| crystal | space group | case | functional | remark | result |
|---|---|---|---|---|---|
| the reaction CH3CNCH3* → CH3NCCH2* + H* on Cu(111) | - | - | rev-vdW-DF2 | not checked against measurements | reaction energy for separately adsorbed reactants and products 0.80 eV |
| a-SiO2 slab with 4.1 surface OH per nm² | - | MoCl5 adsorbed on a full inhibitor layer of HCOOH (bound by HCOOH + OH* → CHO2* + H2O; 4.1 per nm²), less one molecule per cell,, 1.45 nm² cell | transition-state theory on optB88-vdW//r²SCAN+rVV10 | not checked against measurements; one patch of a glass that a learned potential made; the slab has a lower form; with estimated vibrations | kB T² d ln k_des/dT for molecular desorption at 400 °C 1.05 eV; decadic logarithm of the molecular desorption rate constant in s⁻¹ at 250 °C 8.0; decadic logarithm of the molecular desorption rate constant in s⁻¹ at 400 °C 10.2; decadic logarithm of the molecular desorption rate constant in s⁻¹ at 550 °C 11.6 |
| clean W(110) surface versus an a-SiO2 surface with 4.1 OH groups per nm² | - | initial uptake of tetrakis(dimethylamido)zirconium after the inhibitor (dimethylamino)trimethylsilane (100 Pa; a full layer wherever it stays), precursor at 10 Pa | transition-state theory on optB88-vdW//r²SCAN+rVV10 (no better than guessing on published processes) | r2SCAN+rVV10 missed its lab check on sticking probabilities; first steps on ideal surfaces, not a film's selectivity; one patch of a glass that a learned potential made; the slab has a lower form; this approach missed its lab check on selectivity; uptake on SiO2 may be too high; uptake on W(110) may be too high | log10[uptake rate on W(110) / uptake rate on SiO2] at 150 °C 6.7; log10[uptake rate on W(110) / uptake rate on SiO2] at 250 °C 5.2 |
| wurtzite AlN with Zn on 16.7% of the cation sites and Zr on 16.7% of the cation sites | - | (0001) film at +2% biaxial strain, one quasi-random Al32Zn8Zr8N48 cell | DFT (PBEsol) | not checked against measurements | static dielectric tensor component ε11 = ε22 at constant strain (3 ∥ c) 11.02; static dielectric constant along c at fixed strain 16.35 |
| gas-phase reaction CH3C(O)OH + Si(O)(OSiH3)2 → Si(OH)(OSiH3)2(OC(O)(CH3)) | - | second reactant: a molecular model of a silanone, which is an Si=O; surface modeled: silica | ωB97X-D3(BJ) | - | 298 K reaction entropy at 1 bar -174.7 J/(mol K); ΔZPE_rxn 5.7 kJ mol⁻¹ |
| Si0.5Ge0.5(100)(2×1) surface with one hydrogen atom bonded to each end of every dimer | - | S atom (in F4S, which has no bond to the surface; bonded to 4 F) of reacted SF6 (split into F4S (with no bond to the surface) and 2 × F (on Si)), coverage 0.82 per nm² | PBEsol ΔSCF on r²SCAN+rVV10 geometries | not checked against measurements; one random arrangement of the alloy; other products may be lower; less sure, as electrons probably drifted into a level that the hole pulls down; a charge-transfer final state, so the main line may lie higher | shift in S 2p3/2 core ionisation energy relative to sulfur attached to 6 F in SF6 gas -6.06 eV |
| Ru | P63/mmc, hexagonal | interstitial boron at a coherent (10-12) twin boundary | r2SCAN meta-GGA | - | boron Bader net charge at the most energetically favourable site within the fault -0.10 e; nearest-neighbor distance of B at the most stable fault site 2.026 Å; Bader charge of B far from the fault -0.13 e; nearest-neighbor distance of B far from the fault 2.017 Å; relaxation volume far from the fault 8.5 Å^3 |
| amorphous In-Ga-Zn oxide (In:Ga:Zn = 2:1:2) | - | In atom (bonded to 5 O at 2.04 to 2.36 Å), defect-free, quenched sample 3 | LAK on r²SCAN geometries | such values missed their lab check, which had only other elements; a learned potential made the glass | ¹¹⁵In quadrupolar coupling constant C_Q -191 MHz |
| hydroxylated α-Al2O3(0001) slab bearing 15.3 bridging OH per square nanometer of surface | - | band of the O-H stretch of weakly hydrogen-bonded OH bonded to two Al and Mo (one mode per cell) at the reacting site after the step O-H* + O-MoF5* → (O)2MoF4* + HF (earlier: MoF6 binds at O-H and loses F as HF), 1.4 nm² cell | rev-vdW-DF2 | such values missed their lab check in r2SCAN+rVV10; the product may have lower forms | harmonic vibrational frequency 3629 cm-1 |
| cubic Y2O3 | - | oxygen-site vacancy (V(O)), charge -1, spin 1/2, about C1 symmetry, nucleus: Y with 5 O at 2.23 to 2.33 Å, 3.55 Å from the atom with the most spin | DD-PBE0 on HSE06 geometries | - | net spin within the atom's Voronoi cell -0.027 electrons |
| reaction MoOCl4* + SiCl3* → MoOCl3* + SiCl4* on Si-terminated hexagonal MoSi2(10-11) | - | - | r²SCAN+rVV10//rev-vdW-DF2 | this method puts whole depositions too far uphill | reaction energy for separately adsorbed reactants and products 0.18 eV |
| gaseous BF(NH2)2⁺ | - | doublet, cation of: diaminofluoroborane | ωB97X-D3(BJ) | - | ZPVE 1.622 eV; lowest normal-mode frequency (harmonic) 306 cm-1; ω_max (harmonic) 3623 cm-1 |
| amorphous InGaZnO4 quenched at 3 K/ps | - | O atom (bonded to 1 In and 2 Ga; 3.60 Å from the defect) at an O vacancy holding two H (charge 0; as two H on metals; the missing O was bonded to 1 In, 1 Ga and 1 Zn; nearest metals Zn at 2.1 Å, In at 2.1 Å, Zn at 2.7 Å, Ga at 3.0 Å and Ga at 3.1 Å) | r2SCAN meta-GGA | such values missed their lab check; a learned potential made the glass | electric quadrupole coupling constant C_Q of the O-17 nucleus 5.60 MHz; electric-field-gradient (EFG) asymmetry η 0.49 |
| amorphous ternary oxide containing indium and gallium in a mole ratio of 1 to 5 | - | O atom (of those within 4 Å) whose 1s level changes most at an O vacancy holding one H (charge +1) | LAK ΔSCF on r²SCAN geometries | not checked against measurements; a learned potential made the glass; some sites include a lasting rearrangement of the glass | 1σ of the O 1s CLS (N = 6 sites) 0.41 eV |
| baddeleyite (ZrO2) | - | nitrogen interstitial defect (N(i)), charge -2, spin 1/2, about C1 symmetry, nucleus: Zr with 7 O at 2.10 to 2.44 Å and 1 N at 2.17 Å, 2.17 Å from the atom with the most spin | r²SCAN on HSE06 geometries | this charge is never the stable one; the isotropic part is numerically unsure by about 3 MHz; the isotropic part lacks core polarization; in a test radical the isotropic part was over 25% off the all-electron value | a_iso(⁹¹Zr) 8.54 MHz |
| amorphous ternary oxide containing gallium and zinc in a mole ratio of 5 to 1 | - | H atom (neighbours Ga at 1.75 Å (which has 4 O), Ga at 2.03 Å (3 O), Ga at 2.19 Å (3 O); nearest O at 2.33 and 2.64 Å) at an O vacancy holding one H (charge 0; as H on metal; the missing O was bonded to 3 Ga; nearest metals Ga at 1.3 Å, Ga at 1.7 Å, Ga at 2.8 Å, Ga at 3.3 Å and Ga at 3.5 Å) | HSE06 on r²SCAN geometries | a learned potential made the glass; this form is never the stable one in HSE06 | s-orbital spin population in the atom's PAW sphere 0.042 electrons |